Calculated properties

Task: estimate the transition-state theory on ωB97M-V//r2SCAN+rVV10 result for the reaction Ru(tmm)(CO)3 → Ru(tmm)(CO)2* + CO (Ru(tmm)(CO)3 = tricarbonyl(trimethylenemethane)ruthenium) on amorphous SiO2 with 4.1 OH per 100 Å² of surface (supercell area 1.45 nm², p_gas = 10 Pa) (remark: r2SCAN+rVV10 missed its lab check on sticking probabilities; one patch of a glass that a learned potential made; the adsorbed and transition states count from slightly different forms of the surface; the saddle may be that of another motion; the slab has a lower form; with estimated vibrations).
Answer: log10 of the net rate per site in s⁻¹, ignoring competing reactions (150 °C) -12.0, log10 of the net rate per site in s⁻¹, ignoring competing reactions (250 °C) -10.1, log10 of the net rate per site in s⁻¹, ignoring competing reactions (350 °C) -8.7 and log10 of the net rate per site in s⁻¹, ignoring competing reactions (450 °C) -7.7

Q: What does transition-state theory on rev-vdW-DF2//r2SCAN+rVV10 give for the reaction Hf(OtBu)4 → Hf(OtBu)3* + OtBu* (Hf(OtBu)4 = tetrakis(tert-butoxo)hafnium) at a full inhibitor layer of 3-hexyne (bound by hexyne → C6H9* + ½ H2; 3.2 per nm²), less one molecule per cell, on clean Ru(0001) (supercell area 1.57 nm², p_gas = 10 Pa) (remark: not checked against measurements; from a constrained structure, not a true saddle; the final products' energy is unknown; the inhibitors move aside, over an unknown barrier; with estimated vibrations)?
A: The log10 of the net rate per site in s⁻¹, ignoring competing reactions (150 °C) is -37.0, the log10 of the net rate per site in s⁻¹, ignoring competing reactions (250 °C) is -30.9 and the log10 of the net rate per site in s⁻¹, ignoring competing reactions (350 °C) is -26.8.